Task: estimate the ωB97M-V//PBE0-D3(BJ) result for the gas-phase reaction Co(acac)(C4H6) → Co(C4H6) + acac (C4H6: butadiene, acac: acetylacetonato) (remark: not checked against measurements; spin-contaminated; a ground state's spin is unsure).
Answer: bond dissociation energy at 298 K (as an enthalpy) 431.4 kJ mol⁻¹, Gibbs free energy of reaction at 298 K and 1 bar 370 kJ mol⁻¹, Gibbs free energy of reaction at 500 K and 1 bar 327 kJ mol⁻¹ and Gibbs free energy of reaction at 700 K and 1 bar 285 kJ mol⁻¹

Q: What does ωB97M(2)//PBE0-D3(BJ) give for the gas-phase reaction Te(tBu)2 → Te(tBu) + tBu (remark: spin-orbit coupling is treated only roughly)?
A: The bond dissociation energy at 298 K (as an enthalpy) is 201.9 kJ mol⁻¹.

Q: What does ωB97M-V//PBE0-D3(BJ) give for the gas-phase reaction SiCl2(C2H4) → SiCl2 + C2H4 (remark: not checked against measurements)?
A: The bond dissociation energy at 298 K (as an enthalpy) is 91.9 kJ mol⁻¹, the Gibbs free energy of reaction at 298 K and 1 bar is 42 kJ mol⁻¹, the Gibbs free energy of reaction at 500 K and 1 bar is 8 kJ mol⁻¹ and the Gibbs free energy of reaction at 700 K and 1 bar is -25 kJ mol⁻¹.

Task: estimate the CCSD(T)//PBE0-D3(BJ) result for the gas-phase reaction B(OEt)3 → B(OEt)2 + OEt (remark: not checked against measurements).
Answer: bond dissociation energy at 298 K (as an enthalpy) 568.9 kJ mol⁻¹